{"formula": "amorphous SiO2 surface with an OH density of 4.1 nm⁻²", "case": "(1,3-cyclohexadiene)(methylcyclopentadienyl)iridium adsorbed on a full inhibitor layer of (dimethylamino)trimethylsilane (bound by SiMe3(NMe2) + H* → SiC3H9* + C2H7N; 2.8 per nm²), less one molecule per cell,, 10 Pa gas pressure, 1.45 nm² cell", "xc": "transition-state theory on HSE06-D3(BJ)//r2SCAN+rVV10", "remark": "not checked against measurements; one patch of a glass that a learned potential made; the slab has a lower form; with estimated vibrations", "log10 θ_eq of the intact molecule at 250 °C, neglecting reactions": -7.7}
{"formula": "bare Ru(0001) slab", "case": "tetrakis(dimethylamido)hafnium adsorbed on a full inhibitor layer of 1,3-diisopropylimidazol-2-ylidene (bound by IiPr → C9H15N2* + ½ H2; 1.9 per nm²), less one molecule per cell,, 10 Pa gas pressure, 1.57 nm² cell", "xc": "transition-state theory on rev-vdW-DF2//r2SCAN+rVV10", "remark": "not checked against measurements; it binds more strongly between the inhibitors; rates may be too high at low temperature; with estimated vibrations", "log10 θ_eq of the intact molecule at 250 °C, neglecting reactions": -6.8}
{"formula": "bare Cu(111) slab", "case": "bis(N,N'-diisopropylacetamidinato)cobalt adsorbed, 10 Pa gas pressure, 1.48 nm² cell", "xc": "transition-state theory on rev-vdW-DF2//r2SCAN+rVV10", "remark": "this method missed its lab check on desorption; a lower, reacted state exists; the adsorbed molecule has a nearly broken bond", "log10 θ_eq of the intact molecule at 250 °C, neglecting reactions": -4.1}
{"formula": "amorphous HfO2 surface with an OH density of 6.7 nm⁻²", "case": "HfCl4 adsorbed on a full inhibitor layer of 1,2-ethanedithiol (bound by ethanedithiol + OH* → C2H5S2* + H2O; 3.3 per nm²), less one molecule per cell,, 10 Pa gas pressure, 1.19 nm² cell", "xc": "transition-state theory on ωB97M-V//r2SCAN+rVV10", "remark": "not checked against measurements; one patch of a glass that a learned potential made; with estimated vibrations", "log10 θ_eq of the intact molecule at 250 °C, neglecting reactions": 0.0}
{"formula": "bare TiN(100)", "case": "H2 adsorbed on a full inhibitor layer of iodoethane (bound by EtI → C2H5* + I*; 1.7 per nm²), 1.78 nm² cell, gas at 10 Pa", "xc": "transition-state theory on optB88-vdW//r2SCAN+rVV10", "remark": "r2SCAN+rVV10 missed its lab check on layers' densities and losses", "log10 θ_eq of the intact molecule at 250 °C, neglecting reactions": -8.3}
{"formula": "bare W(110) slab", "case": "MoCl5 adsorbed on a full inhibitor layer of octylphosphonic acid (bound by OctPO3H2 → PC8H18O3* + ½ H2; 5.4 per nm²), 10 Pa gas pressure, 1.48 nm² cell", "xc": "transition-state theory on rev-vdW-DF2//r2SCAN+rVV10", "remark": "not checked against measurements; each molecule is taken to wait as the bound ion; the adsorbed precursor is ionized, so this holds only at about one per cell; with estimated vibrations", "log10 θ_eq of the intact molecule at 400 °C, neglecting reactions": -2.9}
{"formula": "OH-terminated a-MoO3 (4.1 OH/nm²) as a model for molybdenum native oxide", "case": "MoCl5 adsorbed on a full inhibitor layer of acetic acid (bound by AcOH + OH* → C2H3O2* + H2O; 4.1 per nm²), 10 Pa gas pressure, 1.46 nm² cell", "xc": "transition-state theory on HSE06-D3(BJ)//r2SCAN+rVV10", "remark": "not checked against measurements; a structure isn't fully relaxed; one patch of a glass that a learned potential made; the reference layer relaxed to a lower form; with estimated vibrations", "log10 θ_eq of the intact molecule at 400 °C, neglecting reactions": -7.3}
{"formula": "Cu2O(100) with 5.6 bridging OH per nm² (a model of copper's native oxide), carrying the product of O-H* + Ru(EtCp)(NC4H4) → O-Ru(EtCp)* + pyrrole", "case": "H2 adsorbed, 1.43 nm² cell, gas at 10 Pa", "xc": "transition-state theory on HSE06-D3(BJ)//r2SCAN+rVV10", "remark": "not checked against measurements; the precursor's own reaction is doubtful", "log10 θ_eq of the intact molecule at 250 °C, neglecting reactions": -7.5}
{"formula": "hydroxylated hexagonal La2O3(0001) slab with a surface OH concentration of 10.0 nm⁻²", "case": "HfCl4 adsorbed on a full inhibitor layer of aniline (bound by aniline + OH* → C6H6N* + H2O; 3.3 per nm²), 10 Pa gas pressure, 1.20 nm² cell", "xc": "transition-state theory on ωB97M-V//r2SCAN+rVV10", "remark": "not checked against measurements; the slab has a lower form; the surface has many forms, and lower ones may exist; with estimated vibrations", "log10 θ_eq of the intact molecule at 250 °C, neglecting reactions": -6.4}
{"formula": "F/NH-terminated amorphous Si3N4 (4.3 F nm⁻², 4.3 NH nm⁻²)", "case": "bis(cyclopentadienyl)ruthenium adsorbed, 10 Pa gas pressure, 1.16 nm² cell", "xc": "transition-state theory on rev-vdW-DF2//r2SCAN+rVV10", "remark": "not checked against measurements; one patch of a glass that a learned potential made; the slab has a lower form", "log10 θ_eq of the intact molecule at 250 °C, neglecting reactions": -7.7}
{"formula": "disordered RuO2 layer on Ru(0001), with 3.8 OH per nm² (a model of ruthenium's native oxide)", "case": "bis(ethylcyclopentadienyl)ruthenium adsorbed on a full inhibitor layer of pyridine (bound by pyridine → pyridine*; 1.9 per nm²), less one molecule per cell,, 10 Pa gas pressure, 1.57 nm² cell", "xc": "transition-state theory on rev-vdW-DF2//r2SCAN+rVV10", "remark": "not checked against measurements; its electronic state is in doubt; one patch of a glass that a learned potential made; with estimated vibrations", "log10 θ_eq of the intact molecule at 250 °C, neglecting reactions": -3.3}
{"formula": "bare a-Al2O3", "case": "(1-ethyl-1,4-cyclohexadiene)(ethylbenzene)ruthenium adsorbed, 10 Pa gas pressure, 1.11 nm² cell", "xc": "transition-state theory on ωB97M-V//r2SCAN+rVV10", "remark": "not checked against measurements; crowded by its periodic images; includes a rearrangement of the surface; one patch of a glass that a learned potential made", "log10 θ_eq of the intact molecule at 250 °C, neglecting reactions": 0.0}